First-principles data

hexagonal Y2ZrBi2Se (P6_3/mmc, #194), (10-13) surface plane; DFT-r2SCAN; work function 3.87 eV
AgAl4GeSb3 (P-43m); r2SCAN+D4; formation energy -0.06 eV/atom
tetragonal CuIn2WO4 (P4/nmm, #129); DFT-r2SCAN; formation energy -1.28 eV/atom
tetragonal Ta8Fe16Zn3Ge5 (P4/mmm, #123); DFT-r2SCAN; formation energy -0.07 eV/atom
rhombohedral SrLuMgZr2N5 (R3m, #160); DFT-r2SCAN; bulk modulus 173 GPa
monoclinic Ni14Mn3Fe6Si7O40 (Cm, #8); DFT-r2SCAN; volume 9.7 Å³/atom
Mn2O(SO4) (I41/amd); r2SCAN+U; largest altermagnetic splitting 0.33 eV; mean altermagnetic splitting 0.061 eV; lead of the best altermagnetic order over the best other 0.1 meV per magnetic atom
tetragonal Rb2CaMn4P4 (I4/mmm, #139); r2SCAN+rVV10; largest atomic moment 3.65 μB; magnetisation 0.00 T; lead of parallel spins over the best other order -412 meV per magnetic atom
cubic Tb4CoCd (F-43m, #216); DFT-r2SCAN; shear modulus 26 GPa; Young's modulus 69 GPa
Bi2IrO6 (R3); DFT-r2SCAN; density 8.69 g/cm³; cohesive energy 4.18 eV/atom; states at Fermi level 0.33 per eV per atom
orthorhombic In4W8O27 (Cmm2, #35); B3LYP; computed least direct gap 2.66 eV; computed band gap with spin-orbit coupling 2.21 eV; density 6.82 g/cm³; energy above competing phases 47 meV/atom
orthorhombic NiAuO2(NO3) (Pbca, #61); r2SCAN+rVV10; formation energy -0.50 eV/atom
monoclinic Ba2MnF7 (C2/c, #15); r2SCAN+U; formation energy -3.67 eV/atom
rhombohedral TiC6 (R-3m, #166); DFT-r2SCAN; largest atomic moment 1.09 μB; magnetisation 0.00 T; size of the spin polarisation at Fermi level 0.00 %; lead of parallel spins over the best other order -97 meV per magnetic atom
orthorhombic MnGaB (Pnma, #62); DFT-r2SCAN; largest atomic moment 2.35 μB; magnetisation 0.00 T; size of the spin polarisation at Fermi level 0.00 %; lead of parallel spins over the best other order -68 meV per magnetic atom
tetragonal Mn2TiO6 (P4_2/mnm, #136); DFT-HSE06; computed band gap 1.92 eV